Crystal & System & Theory & Remark & Shift in C 1s binding energy relative to C with H and 2 C neighbours in gas-phase pyridine, averaged over 3 such atoms [eV] \\
\hline
amorphous SiO2 with 4.1 OH per nm² & C atom (in a molecule with no bond to the surface; bonded to H and 2 C; one of 3 alike) of intact adsorbed pyridine, coverage 0.69 per nm² & PBEsol ΔSCF on r²SCAN+rVV10 geometries & not checked against measurements; one small patch, and a learned potential made the glass; the surface is metastable, as it has a lower form & -0.29 \\